At the transition-state theory on HSE06-D3(BJ)//r2SCAN+rVV10 (no better than guessing on published processes) level, the initial uptake of MoCl5 after the inhibitor aniline (100 Pa; a layer with a one-molecule gap in each cell wherever it stays) on Cu2O(100) with 5.6 bridging OH per nm² (a model of copper's native oxide) versus amorphous SiO2 with 4.1 OH per nm² (precursor at 10 Pa) (remark: r2SCAN+rVV10 missed its lab check on sticking probabilities; first steps on ideal surfaces, not a film's selectivity; one patch of a glass that a learned potential made; the slab has a lower form; this approach missed its lab check on selectivity; uptake on SiO2 may be too low; uptake on oxidised Cu is rough) shows a log10 of the uptake rate on oxidised Cu over that on SiO2 (250 °C) of 0.3, a log10 of the uptake rate on oxidised Cu over that on SiO2 (400 °C) of 0.9 and a log10 of the uptake rate on oxidised Cu over that on SiO2 (550 °C) of 0.9.